Simulation summary

Compound & Space group & Case & Functional & Result \\
\hline
Nb2Mn3Al & P4/mmm & - & r2SCAN-L & electronic DOS in a window of about ±0.2 eV centered on the Fermi energy 0.906 states/eV per atom; spin polarization near the Fermi level 10.80 %; largest local spin magnetic moment μ_spin 2.454 μB \\
AgCuBr₆ & R-3 & - & vdW-DF3-opt2 & electronic DOS in a window of about ±0.2 eV centered on the Fermi energy 1.242 states/eV per atom \\
BaCaTaNbO₆ & F-43m & on the lattice of BaSrTaNbO6 & SCAN+rVV10 & electronic DOS in a window of about ±0.2 eV centered on the Fermi energy 0.262 states/eV per atom \\
LaRh₂O₆ & P-31m & - & r²SCAN & electronic DOS in a window of about ±0.2 eV centered on the Fermi energy 0.283 states/eV per atom; spin polarization near the Fermi level -78.09 %; largest local spin magnetic moment μ_spin 0.814 μB \\